Formula	Symmetry	Method	Bulk modulus K [GPa]
ReFeGe	P6_3/mmc, no. 194	MACE-MPA-0 (machine-learned potential)	254
CuCo7	P-6m2, no. 187	SevenNet-l3i5 (machine-learned potential)	172
SnPb2STe2	P-3m1, no. 164	PET-OMat-S (machine-learned potential)	42
NaMg5	P6/mmm, no. 191	BLYP	24